HSE06 gives Ca3UO6 in P21/c a calculated band-gap energy of 4.15 eV.
r²SCAN+rVV10, without spin-orbit coupling, over all directions predicts that In2ZnTe4 in I-4 has a conduction-band effective mass of 0.16 mₑ.
r2SCAN predicts that RuTi5(20-1) surface in C2/m has an E_vac − EF of 3.51 eV.
isotropic Eliashberg theory in r²SCAN predicts that GaZnCa in Imm2 has a superconducting critical temperature Tc (isotropic Migdal–Eliashberg, r2SCAN, with any spin–orbit coupling correction) of 0.0 K.
r2SCAN gives ScKSi2O6 in C2/c a magnetization M of 0.00 Bohr magnetons per atom.
r2SCAN predicts that Tc2Ge in Pnma has a magnetization M of 0.00 Bohr magnetons per atom.
r2SCAN predicts that Pd3SrAs2 in C2/m has a maximum phonon frequency ω_max at the Gamma point (no NAC) of 245 cm-1, a wavenumber of the softest optical phonon of 60 cm-1 and an in-phase vibration frequency of Sr and its periodic replicas of 120.1 cm-1.
r2SCAN gives CuY4Te3 in Cmmm a magnetization M of 0.00 Bohr magnetons per atom.
HSE06 gives La2N2S in C2/c a calculated band-gap energy of 1.27 eV.
PBEsol predicts that brownmillerite-type In2Sr2O5 has a ρ_calc of 5.80 g cm⁻³ and an energy above the convex hull of competing phases of 48 meV/atom.
r2SCAN gives La2NiSi in Amm2 an electrical resistivity due to phonon scattering at room temperature in the direction of highest conductivity (r²SCAN plus any spin-orbit coupling correction) of 195.11 μΩ-cm.
r2SCAN gives BaTi2Nb2O6 in I4/mmm (temperature: 300) (remark: without scattering by electrons; metallic, and in good metals electrons carry most of the heat; the lattice part leaves out scattering by electrons, so may be too high) a LTC in the direction of easiest heat flow at room temperature from the phonon Boltzmann equation at the r2SCAN level of 7.83 W/(m·K), a Tr(κL)/3 of the isotopically pure material at room temperature (BTE, r2SCAN functional) of 6.96 W/(m·K), a κL along a at room temperature (BTE, r2SCAN) of 7.83 W/(m·K), a lattice thermal conductivity along the b axis at room temperature (BTE, r2SCAN) of 7.83 W/(m·K) and a c-axis lattice thermal conductivity at room temperature from the Boltzmann transport equation with r2SCAN of 5.08 W/(m·K).